Formula, Symmetry, Case, Theory, Remark, Result
ordered Zr0.5Ti0.5GeO4, I-4, +1.2% (001) biaxial strain, DD-r2SCANH, -, computed minimum direct band gap 4.774 eV
Sc4Ga3Ge, Pmm2, -, DFT (r2SCAN), -, formation energy per atom -0.8 eV/atom
CaPd3Si2, P6/mmm, -, DFT (LDA), -, electronic DOS in a window of about ±0.2 eV centered on the Fermi energy 0.521 states/eV per atom
Cr4Zn2CO, P-3m1, -, DFT-PBEsol, not the ground state; doubtful; without LO-TO splitting, highest optical phonon frequency at Γ 740 cm⁻¹
Sc3PtCu2, P4/mmm, -, MACE-MPA-0 (machine-learned potential), without LO-TO splitting, highest optical phonon frequency at Γ 201 cm⁻¹
AuS2Cl, C222_1, "+1% strain along [100], no Poisson relaxation", rev-vdW-DF2, -, electron band mass 0.49 m0
ZrAg6Al, P4/mmm, -, r2SCAN+SOC, -, electronic DOS in a window of about ±0.2 eV centered on the Fermi energy 0.342 states/eV per atom
RbHg4P3, R-3m, -, hybrid DFT (HSE06), -, computed energy band gap 0.0 eV